Formula; Space group; Case; Theory; Remark; Result
gas-phase reaction HfCl3(OiPr) → HfCl3(OH) + propene; -; -; ωB97M-V//PBE0-D3(BJ); not checked against measurements; Gibbs free energy of reaction at 500 K and 1 bar -14 kJ/mol
MoN; Pnma; Zr incorporated on the Mo sublattice (ZrMo); DFT (r2SCAN); -; "partial charge on zirconium from Bader analysis 1.98 e; atomic magnetic moment of zirconium 0 μ_B; relaxation volume 3.9 Å3; closest Zr-N contact 2.20 angstrom; closest Zr-Mo contact 2.76 angstrom"
clean aluminum (111) surface; -; ordered monolayer of the phosphonic acid C6H6F9O3P (R-PO(OH)2 → RPO3H* + ½ H2, R = 1H,1H,2H,2H-perfluorohexyl), 1-molecule cell, 3.63 molecules/nm²; BEEF-vdW on rev-vdW-DF2 geometries; not checked against measurements; work function of the bare surface 4.29 eV
W(001)/orthorhombic Hf0.5Zr0.5O2/W(001) stack with 6.0 extra O atoms per nm²; -; "added Si atom (bonded to 4 O at 1.60 to 1.70 Å; 3.5 Å into the orthorhombic Hf0.5Zr0.5O2 from the electrode's outer plane that the polarization points towards) at Si on Zr's site (3.5 Å into the orthorhombic Hf0.5Zr0.5O2 from the electrode's outer plane that the polarization points towards) in a stack"; DFT (r2SCAN); "one small model of the interface; the stack has a lower, rebuilt form; atoms move off their sites"; "Bader charge on Si in the ground state 3.30 e; occupancy gain of the atom carrying the core hole (states within about ±1 eV of E_F) 0.06"
reaction Si3H8* → SiH3SiH2SiH2* + H* on Si-terminated CoSi2(111) precovered with 2.7 Me-amd per nm²; -; 1.49 nm² cell, Me-amd: N,N'-dimethylacetamidinate; r2SCAN+rVV10//rev-vdW-DF2; "the same calculation in rev-vdW-DF2 missed its lab check on clean surfaces' barriers; the layer has a lower arrangement that the search missed; the clean surface's cell may differ in width; the clean surface's value is doubtful"; change in transition-state energy from the clean surface, with both energies relative to the gas 0.41 eV
α-In2Se3-type monolayer of AlGaSeTe2 with Te-Al-Se-Ga-Te stacking from the bottom; -; reversed form, fourfold metal above, in the cell of the polar form with fourfold metal below; PBEsol with spin-orbit coupling; "not checked against measurements; the polar form is unstable"; "VBM at Γ relative to the vacuum level above -4.041 eV; E_CBM(M) − E_vac (top side) -3.579 eV"
interstitial O near the interface of SiO2 on Si0.75Ge0.25(110) strained to Si; -; distance to interface 1 = 3.3 Å, in a-SiO2, CN(Si) = 2 at q = 0, CN(Si) = 2 at q = -2; hybrid DFT (HSE06); "one site in one model; shallow levels aren't counted; its rebonding leaves an atom further out short of a bond"; "stable charge state at the VBM of Si0.75Ge0.25 0.00 e; q(E_F = E_CBM), Si0.75Ge0.25 -1 e"
otherwise clean InAs(110); -; reaction CH3* + H* → CH4(g) (recombinative desorption) at two bonded surface atoms (In-CH3 and As-H), 1.57 nm² cell; r2SCAN+rVV10; not checked against measurements; "net reaction energy to the desorbed, separated products -0.44 eV; reaction energy to the adsorbed products, before desorption -0.65 eV; energy required to desorb the gaseous product 0.21 eV"